ordered Hg0.2Cd0.8Se [R3m, No. 160] by HSE06+D3 → atomic volume 28 Å3/atom
Ca2 P2 Se6 [P2_1/c, No. 14], temperature: 300, bands: hse06, carriers: electrons, doping: 19 by strained cells' levels (r2SCAN, without spin-orbit coupling) → electron deformation potential 0.8 eV
Heusler Ni2MnIn(221) surface by r2SCAN → E_vac − E_F 4.2 eV
Al5 Co1 Fe4 [P4/mmm, No. 123] by r2SCAN → atomic volume 12 Å3/atom